DFT results

Q: What does r2SCAN on r2SCAN+rVV10 geometries give for a surface O atom (bonded to 2 Zn, and to Ga of the adsorbate; 0.2 Å above the adsorbate-free surface's top heavy atom) beside the adsorbed product of the step O-GaEt2* + H2O → O-GaEt(OH)* + C2H6 (earlier: GaEt3 binds at O-H and loses Et as C2H6) on hydroxylated wurtzite ZnO(0001), with 5.6 bridging OH per nm² (coverage 0.92 per nm²) (remark: the slab has an unscreened polarization field; the product may have lower forms)?
A: The Bader charge of O (ground state) is -1.28 e and the Bader charge of O (with the core hole, counting its charge) is -0.79 e.